Simulation summary

Ta [Im-3m], +2.4% uniaxial strain along [111], other dimensions held; r2SCAN; electrical resistivity at 300 K: 16 uOhm cm [experimental value: unstrained Ta (Im-3m): resistivity 13.1 μΩ cm (293 K)]
rhombohedral CaMnF₆ [R3̄, rhombohedral], (0001) plane strained biaxially by +1%; HSE06; computed band-gap energy: 5.6 eV
cubic Be₄SO₇ [F4̄3m, cubic]; r2SCAN (remark: without LO-TO splitting); maximum zone-center phonon frequency (no LO-TO splitting): 1140 cm⁻¹
Bi2Sb2S3Se3 [R3m]; PET-OMAD-S+D3(BJ) (machine-learned potential); lowest Γ-point phonon frequency excluding acoustic modes (imaginary reported as negative): 25.40 cm⁻¹
rhombohedral InAlN₂ [R3̄m, rhombohedral], (0001) plane strained biaxially by +1.2%; DSH; computed minimum direct band gap: 3.348 eV [experimental value: Al0.5In0.5N (alloy, wurtzite, P63mc): optical gap 2.56 eV (film, sputtered on sapphire, degenerate n-type 10^20-10^21 cm-3, Burstein-Moss shifted)]
Y5C [C2/m]; r2SCAN; atomic volume: 28 Å³ per atom
TiSe2I2 [C2/m]; PET-OMat-S+D3(BJ) (machine-learned potential) (remark: without LO-TO splitting); maximum zone-center phonon frequency (no LO-TO splitting): 326 cm⁻¹
monoclinic GaAl₃P₃Sb [Cm, monoclinic]; HSE06; computed band-gap energy: 1.0 eV
trigonal CaZrTeO₆ [P312, trigonal]; optPBE-vdW; formation energy: -2.5 eV atom⁻¹
rhombohedral CsPbBr₃ [R3̄c, rhombohedral], (0001) plane strained biaxially by +3%; LDA; ΔE vs. the undeformed cell: 7.086 meV per atom; ⟨σ_∥⟩ (tension positive): 1.049 GPa
Rb2ZrBr6 [Fm-3m]; PBEsol; one-third of the trace of the high-frequency dielectric tensor: 3.669; zero-frequency electronic refractive index (directional average): 1.915; birefringence n_∥ − n_⊥ relative to the optic axis: 0.000
rhombohedral Ca₂PdAl₃ [R3̄m, rhombohedral]; LDA; atomic volume: 19 Å³ per atom